Compound & Case & Functional & Remark & Maximum recoil energy E$_r$,max of O slab atoms [eV] \\
\hline
initially bare TiN(100), after 5.6 exchanges per nm² of N for O & one impact of a neutral 25 eV Ar atom, incident along the normal, aimed at a point 0.1 Å from the highest Ti atom, on a line that passes 0.10 Å from Ti 0.2 Å below the top and 1.94 Å from N at the top, slab at 0 K & r²SCAN molecular dynamics & one trajectory, not a mean & 0.68 \\